[r2SCAN] H solute at the coincidence interface between Ru(0001) and Ti(0001), solute coverage 1 atom per 1.01 nm², 16:13 coincidence cell, 13.9° rotation, Ti strained 2.2% and 2.2% (remark: this method missed its lab check; an idealized interface, with no sites tried inside the Ti; the conductor would break within itself first): free-surface minus interface segregation energy per solute atom (Rice-Wang, negative = embrittling), with the solute on the Ti fracture surface = -0.38 eV, change in the Griffith work of interfacial separation due to the solute (solute on the Ti fracture surface) = -0.06 J/m²
[transition-state theory on rev-vdW-DF2//r²SCAN+rVV10] amorphous HfO2 surface with an OH density of 6.7 nm⁻², reaction O-H* + HfCp(NMe2)3 → O-Hf(C5H5)(NMe2)2* + HNMe2 (HfCp(NMe2)3 = (cyclopentadienyl)tris(dimethylamido)hafnium) at a full inhibitor layer of butanethiol (bound by BuSH + OH* → C4H9S* + H2O; 3.3 per nm²), less one molecule per cell,, 1.19 nm² supercell, gas pressure 10 Pa (remark: not checked against measurements; an unconfirmed saddle; one patch of a glass that a learned potential made; with estimated vibrations): Arrhenius activation energy for reaction from the adsorbed state (250 °C) = 0.14 eV, log10 k_fwd (k_fwd in s⁻¹, adsorbed reactant) at 250 °C = 10.1, log10 of the reaction probability per surface collision at 250 °C = -4.8